LiTeOF5 [C2/m]
functional: DFT-r2SCAN
mass per unit volume: 3.06 g/cm^3
signed distance to the hull of all other phases (positive above): 32 meV atom⁻¹
E_coh per atom: 3.58 eV per atom

NiRhBi4 [Cm]
functional: r2SCAN+rVV10
mass per unit volume: 11.44 g/cm^3
signed distance to the hull of all other phases (positive above): 34 meV atom⁻¹
E_coh per atom: 3.57 eV per atom
electronic DOS g(EF): 0.52 per eV per atom

Cs3TaO4 [P2_13]
functional: r2SCAN+rVV10
mass per unit volume: 5.50 g/cm^3
signed distance to the hull of all other phases (positive above): 11 meV atom⁻¹
E_coh per atom: 5.23 eV per atom

Sr3AlO4F [I4/mcm]
functional: DFT-r2SCAN
mass per unit volume: 4.86 g/cm^3
signed distance to the hull of all other phases (positive above): -20 meV atom⁻¹
E_coh per atom: 5.71 eV per atom

Cu3PdSi4O12 [Pmma]
functional: r2SCAN+U+rVV10
mass per unit volume: 4.33 g/cm^3
signed distance to the hull of all other phases (positive above): 87 meV atom⁻¹

Li2O [Fm-3m]
functional: DFT-r2SCAN
mass per unit volume: 2.08 g/cm^3
signed distance to the hull of all other phases (positive above): -734 meV atom⁻¹
E_coh per atom: 3.98 eV per atom
measured: density 2.013 g/cm³ (CaF2 type), cohesive energy 278.83 kcal/mol (single crystal, atomization enthalpy at 298.15 K)

PbSb2(AsPO7)2(PO4)2 [R-3]
functional: r2SCAN+rVV10
mass per unit volume: 4.26 g/cm^3
E_coh per atom: 4.70 eV per atom

La8Ti7WMoSb7O48 [P312]
functional: DFT-r2SCAN
mass per unit volume: 5.64 g/cm^3
signed distance to the hull of all other phases (positive above): 35 meV atom⁻¹
E_coh per atom: 6.03 eV per atom

Li2Mg30Zn8O39 [P4/mmm]
functional: DFT-r2SCAN
mass per unit volume: 4.19 g/cm^3

HgZn15Ga2Al2S16Cl12 [P-4]
functional: r2SCAN+rVV10
mass per unit volume: 3.69 g/cm^3
signed distance to the hull of all other phases (positive above): 25 meV atom⁻¹
E_coh per atom: 3.32 eV per atom

ThPt3 [P6_3/mmc]
functional: DFT-r2SCAN
mass per unit volume: 18.07 g/cm^3
signed distance to the hull of all other phases (positive above): 11 meV atom⁻¹
E_coh per atom: 6.89 eV per atom
electronic DOS g(EF): 0.27 per eV per atom

Gd2Co2I [P6_3/mmc]
functional: DFT-r2SCAN
mass per unit volume: 7.80 g/cm^3
signed distance to the hull of all other phases (positive above): -32 meV atom⁻¹
E_coh per atom: 4.33 eV per atom
electronic DOS g(EF): 0.90 per eV per atom